1. IPPdPt in P3m1, no. 156, on the lattice of PdPtAsI: r2SCAN mean nearest-neighbour (NN) spacing 2.626 Å, average nearest-neighbor distance at the 6-coordinate P site 2.564 Å
2. FeNi₄ in C2/m, no. 12, +1.6% uniaxial strain along [100], other dimensions held: PBE mean nearest-neighbour (NN) spacing 2.491 Å, shortest Fe nearest-neighbour distance 2.491 Å, longest Fe bond length in the first coordination shell 2.527 Å